Calculated properties

DFT-PBE gives Ni5CoSi2Ge (Amm2, no. 38) (remark: doubtful: it includes the strain energy of another functional's geometry) an energy of formation of -0.36 eV/atom.
DFT-PBEsol gives In4AlSb5 (R3m, no. 160) (remark: doubtful: it includes the strain energy of another functional's geometry) an energy of formation of -0.06 eV/atom.
Experimentally, CuSe (P63/mmc) has a formation enthalpy of -39.5 kJ/mol (298 K). PBEsol+D3(BJ) gives CuSe (copper(II) selenide) (P63mc, no. 186) (remark: doubtful: it includes the strain energy of another functional's geometry) an energy of formation of 0.01 eV/atom.
DFT-PBEsol gives Ru4Pt2NiAl7 (P4mm, no. 99) an energy of formation of -0.78 eV/atom.